Computed values

Al₂B₄AsP₅ (space group Cm); r²SCAN; formation energy: -0.3 eV/atom
SrCaAuAg (space group F4̄3m); HSE06; formation energy: -0.5 eV/atom
Na2VI3F (space group Immm); PBEsol; formation energy: -1.3 eV/atom
Ba₂SrPbTeS₃ (space group Pm); r²SCAN; formation energy: -1.9 eV/atom
Ba₂AsCl (space group R3̄m); rSCAN; formation energy: -2.0 eV/atom
ordered Al₀.₅In₀.₅P₀.₅Sb₀.₅ (space group Cm); HSE06; formation energy: -0.4 eV/atom
SrZnPdGe₂ (space group I4̄m2); PET-MAD-S 1.6 (machine-learned potential); formation energy: -0.6 eV/atom
CuCd₂InSe₄ (space group Cm); r²SCAN; formation energy: -0.6 eV/atom